Computed values

AgCoCl2 (space group P-3m1) by r2SCAN+rVV10 => net magnetization 0.00 μB per atom
Zr6TcSb2 (space group P-62m) by r2SCAN (remark: the crystal is unstable) => energy released on H2 uptake 1.88 eV per molecule
NaLiSO4 (lithium sodium sulfate) (space group I-4) by DD-r2SCANH => excess of the smallest direct bandgap over the fundamental bandgap at the DD-r2SCANH level 0.27 eV
Pr3S3I2Cl (space group P-3) by PBE => E_f -1.93 eV/atom